[PBEsol] Np2Se5 (P42/nmc), neutral Se vacancy (4-fold site), 28-atom cell (remark: doubtful): net spin moment of the cell = 28 μB
[PET-MAD-S 1.6 (machine-learned potential)] TaNbP2 (Pc, monoclinic), neutral niobium interstitial, 32-atom cell, from the pure elements (remark: doubtful: a label or description may not fit the structure that was computed): formation energy = 6.5 eV
[OFR2] Ca2Ni4ZnP3 (P-4m2), neutral Ni vacancy (site 2 of 3), 30-atom cell: density of states within about 0.4 eV of the Fermi level = 0.515 states/eV per atom
[HSE06] Mg2SnO4 (Pbam, orthorhombic): density = 4.964 g/cm³, mean distance to the nearest neighbour = 2.027 Å, lattice constant a = 5.143 Å, lattice constant b = 9.816 Å, lattice constant c = 3.066 Å, mean distance from Mg to its 6 nearest neighbours = 2.140 Å; vs experiment: Mg2SnO4 (spinel, Fd-3m): density 4.864 g/cm³ (X-ray density)
[r²SCAN] Fe2PtNi (I-4m2, tetragonal) (remark: doubtful: it includes the strain energy of another functional's geometry): formation energy = -0.2 eV/atom
[optPBE-vdW] Hf4IrAs (P4/mcc, tetragonal), substitutional gallium impurity at the arsenic site, 1 in 4 (remark: doubtful: it includes the strain energy of another functional's geometry): substitution energy = 0.8 eV
[PBEsol+DMFT] HfZrVS6 (P312, trigonal): largest lasting moment of a d shell in the paramagnet = 1.092 μB, largest instantaneous moment of a d shell = 1.922 μB, mass enhancement of the quasiparticles = 1.987
[PBEsol] La2Ga2Sn (P4/mbm, tetragonal), substitutional aluminum impurity at the gallium site, 1 in 12: density of states within about 0.4 eV of the Fermi level = 0.624 states/eV per atom